formula, space group, case, method, remark, result
Ga1 Ge1 K1 S2 Se2, C2, -, DFT-PBEsol, -, average ε_∞ 5.480; isotropically averaged refractive index n(λ → ∞) 2.341
Ge4 Pt4 S3 Te1, R3, -, DFT-PBEsol, doubtful, average ε_∞ 22.08; isotropically averaged refractive index n(λ → ∞) 4.699
Mg2 Se3 Sn2 Te1, Cm, -1% biaxial strain in the (100) plane, DFT-r2SCAN, doubtful, average ε_∞ 14.50; isotropically averaged refractive index n(λ → ∞) 3.808
H6 Na2 Pd1, Fm-3m, +1% uniaxial strain along [001], DFT (LDA), -, average ε_∞ 3.639; isotropically averaged refractive index n(λ → ∞) 1.907; n_e − n_o -0.001
F1 Se1 Y1, P-6m2, -, HLE16, -, average ε_∞ 6.033; isotropically averaged refractive index n(λ → ∞) 2.456
Ca1 O6 V2, C2/m, -3% biaxial strain in the (001) plane, r²SCAN+D3(BJ)-ATM, -, average ε_∞ 3.842; isotropically averaged refractive index n(λ → ∞) 1.960
As4 Mg3 Rb2 Si1, C222, -, DFT-r2SCAN, -, average ε_∞ 6.257; isotropically averaged refractive index n(λ → ∞) 2.501
Mg1 Na1 Sb1, F-43m, -, DFT-PBEsol, doubtful, average ε_∞ 9.595; average lattice thermal conductivity at room temperature 4.791 W m-1 K-1; orientation-averaged phonon thermal conductivity at room temperature for isotopically pure material 4.846 W m-1 K-1; isotropically averaged refractive index n(λ → ∞) 3.098
Se1 Te5 Zn6, P-4m2, -, DFT-PBEsol, doubtful, average ε_∞ 8.893; average lattice thermal conductivity at room temperature 12.78 W m-1 K-1; κ_lat ⊥ c at room temperature 13.51 W m-1 K-1; lattice thermal conductivity in the c direction at room temperature 11.32 W m-1 K-1; orientation-averaged phonon thermal conductivity at room temperature for isotopically pure material 13.19 W m-1 K-1; isotropically averaged refractive index n(λ → ∞) 2.982
Li2BaSrAs2, P-3m1, -, DFT-PBEsol, doubtful, average ε_∞ 9.645; isotropically averaged refractive index n(λ → ∞) 3.106
RbKAs2F8, C2, -, DFT-PBEsol, -, average ε_∞ 2.215; isotropically averaged refractive index n(λ → ∞) 1.488
Cd2 Mg3 Se6 Zn1, P3m1, -, DFT-PBEsol, doubtful, average ε_∞ 6.043; average lattice thermal conductivity at room temperature 4.920 W m-1 K-1; κ_lat ⊥ c at room temperature 5.966 W m-1 K-1; lattice thermal conductivity in the c direction at room temperature 2.828 W m-1 K-1; orientation-averaged phonon thermal conductivity at room temperature for isotopically pure material 5.080 W m-1 K-1; isotropically averaged refractive index n(λ → ∞) 2.458